{"formula": "Rh2TaMg", "sg": "Fm-3m, no. 225", "xc": "r²SCAN", "mass per unit volume [g/cm³]": 11.18, "mean nearest-neighbour distance [Å]": 2.707, "a-axis length [Å]": 6.250, "average distance from the Rh site to its 8 nearest neighbors [Å]": 2.707}